Calculated properties

## C22H8F14N2O4 (space group P-1)
r²SCAN+rVV10 results
electric field gradient Vzz at N: -7.34 ×10²¹ V/m²
asymmetry parameter of the electric field gradient at N: 0.15
unsigned quadrupole coupling constant (QCC) of N: 3.63 MHz
highest ν_NQR(N): 2.85 MHz

## CaScAlSiO6 (space group C2)
r2SCAN results
elastic constant C44: 76.0 GPa
elastic constant C55: 47.8 GPa
elastic constant C66: 80.8 GPa
elastic constant C15: 20.0 GPa
elastic constant C25: 16.6 GPa
elastic constant C35: 31.6 GPa

## C26H39Cl2DyN2O4 (space group C2)
r²SCAN+rVV10 shifted to the HSE06 gap results
index of refraction at 589 nm along a principal axis tilted 32° from a: 1.62
RI at 589 nm (27° from the c axis): 1.74
index of refraction for b-polarized light (589 nm): 1.77

## TaPtTe2 (space group P2_1/c)
r²SCAN+rVV10 results
volume per atom: 24.5 Å^3/atom

## C15H16ClNO2S (space group P-1)
r2SCAN results
electronic band gap at the r2SCAN level without SOC: 3.67 eV

## EuYAl6(BO3)8 (space group C2)
r²SCAN shifted to the HSE06 gap results
RI at 589 nm (16° from the c axis): 1.67
index of refraction for b-polarized light (589 nm): 1.78
index of refraction at 589 nm along a principal axis tilted 29° from a: 1.79

## C21H14BrNO (space group P-1)
r²SCAN+rVV10 results
electron effective mass along [110]: 2.2 m_0
conduction-band effective mass at 9° from [101]: 17 m_0
conduction-band effective mass at 8° from [1−1−1]: 32 m_0

## RbCr(CO3)2 (space group R-3)
HSE06 results
calculated minimum direct energy gap: 4.77 eV